DFT results

Task: estimate the HSE result for Ir on Si's site in beta-Si3N4 [P63/m] (charge -1, spin 1, about Cs symmetry, nucleus: N with 3 Si at 1.71 to 1.75 Å, 4.51 Å from the atom with the most spin, mean of 2 alike) (remark: the ground state is unsure).
Answer: p contribution to the site's PAW-sphere spin magnetisation 0.007 electrons

Task: estimate the HSE result for the Ge$_{Al}$-F$_{O}$ associate in alpha-Al$_2$O$_3$ [R-3c, rhombohedral] (charge -1, spin 1/2, about C1 symmetry, nucleus: O with 4 Al at 1.87 to 1.98 Å, 2.89 Å from the atom with the most spin) (remark: this charge is never the stable one).
Answer: p contribution to the site's PAW-sphere spin magnetisation 0.024 electrons

Q: What does HSE give for C on N's site next to C on N's site in Si2N2O [Cmc21] (charge 0, spin 1, about C1 symmetry, nucleus: N with 3 Si at 1.72 to 1.73 Å, 2.83 Å from the atom with the most spin)?
A: The p contribution to the site's PAW-sphere spin magnetisation is 0.020 electrons.

Q: What does HSE give for the point defect Fe$_{Ge}$ in rutile GeO$_2$ (charge +1, spin 3/2, about D2h symmetry, nucleus: O with 1 Fe at 1.84 Å and 2 Ge at 1.90 to 1.97 Å, 1.84 Å from the atom with the most spin, mean of 4 alike)?
A: The p contribution to the site's PAW-sphere spin magnetisation is 0.023 electrons.

Q: What does HSE give for Ge on Zr's site next to Nb on Zr's site in monoclinic ZrO2 [P21/c] (charge 0, spin 1/2, about C1 symmetry, nucleus: O with 3 Zr at 2.09 to 2.17 Å, 2.54 Å from the atom with the most spin) (remark: this charge is never the stable one)?
A: The p contribution to the site's PAW-sphere spin magnetisation is 0.026 electrons.

Task: estimate the HSE result for the Mg$_{In}$-Ge$_{In}$ associate in bixbyite In$_2$O$_3$ [Ia-3, cubic] (charge +1, spin 1/2, on the In site with 6 O at a mean 2.18 Å and the In site with 6 O at a mean 2.19 Å, about C1 symmetry, nucleus: O with 1 Mg at 2.09 Å and 3 In at 2.21 to 2.23 Å, 2.53 Å from the atom with the most spin) (remark: a lower, rearranged state exists).
Answer: p contribution to the site's PAW-sphere spin magnetisation 0.131 electrons

Q: What does HSE give for the H$_{i}$-Ge$_{Y}$ associate in bixbyite Y$_2$O$_3$ (charge +1, spin 1/2, on the Y site with 6 O at a mean 2.28 Å, about C1 symmetry, nucleus: O with 1 Ge at 1.81 Å and 3 Y at 2.33 to 2.53 Å, 1.81 Å from the atom with the most spin) (remark: this charge is never the stable one)?
A: The p contribution to the site's PAW-sphere spin magnetisation is 0.052 electrons.

Q: What does HSE give for the point defect Te$_{O}$ in zincite (ZnO) (charge +1, spin 1/2, about C1 symmetry, nucleus: O with 4 Zn at 1.94 to 2.00 Å, 3.21 Å from the atom with the most spin)?
A: The p contribution to the site's PAW-sphere spin magnetisation is 0.051 electrons.

Task: estimate the HSE result for the N$_{i}$-B$_{Al}$ associate in 2H-AlN (charge +2, spin 1/2, about Cs symmetry, nucleus: N with 1 N at 1.41 Å and 3 Al at 1.94 to 2.21 Å, 1.41 Å from the atom with the most spin).
Answer: p contribution to the site's PAW-sphere spin magnetisation 0.073 electrons

Q: What does HSE give for the point defect Br$_{O}$ in monoclinic HfO$_2$ (charge +2, spin 1/2, on the O site with 3 Hf at a mean 2.08 Å, about C1 symmetry, nucleus: O with 4 Hf at 2.17 to 2.28 Å, 4.89 Å from the atom with the most spin) (remark: this charge is never the stable one)?
A: The p contribution to the site's PAW-sphere spin magnetisation is 0.021 electrons.

Task: estimate the HSE result for the Cd$_{Ga}$-B$_{Ga}$ associate in wurtzite GaN [P6$_3$mc, hexagonal] (charge 0, spin 1/2, about C1 symmetry, nucleus: N with 1 B at 1.65 Å and 3 Ga at 2.00 to 2.01 Å, 2.51 Å from the atom with the most spin).
Answer: p contribution to the site's PAW-sphere spin magnetisation 0.062 electrons

Task: estimate the HSE result for Mg on Hf's site next to Si on Hf's site in HfZrO4 [Pc] (polar orthorhombic phase, Hf and Zr in alternate (001) planes, charge -1, spin 1/2, about C1 symmetry, nucleus: O with 1 Si at 1.60 Å and 1 Zr at 2.20 Å, 2.72 Å from the atom with the most spin) (remark: this charge is never the stable one).
Answer: p contribution to the site's PAW-sphere spin magnetisation 0.034 electrons